Computed values

compound; symmetry; system; method; remark; result
trigonal Ag4 Li2 O3; P-3m1, No. 164; -; MACE-MPA-0 (machine-learned potential); doubtful: it includes the strain energy of another functional's geometry; formation energy -0.54 eV/atom
orthorhombic ordered Sn0.5Ge0.5N; Ima2, No. 46; +1% biaxial strain in the (001) plane, other dimensions held; PBE+D3; doubtful: the differences between the cells may be largely numerical noise or rounding; electron effective mass 0.27 m_e
orthorhombic Nb1 O4 Si1; Cmmm, No. 65; -; PBE; -; bulk modulus 260 GPa
monoclinic N4 Si2 Zr1; Pm, No. 6; -; GFN1-xTB (tight binding); -; calculated smallest direct gap 1.391 eV